First-principles data

hybrid DFT (HSE06) run on In3VO6 [R3] (remark: doubtful: it includes the strain energy of another functional's geometry) finished: ΔEf = -1.92 eV/atom
MS-PBEl run on PtRhGe(110) surface [F-43m], film thickness 4.1 Å finished: work function φ = 4.99 eV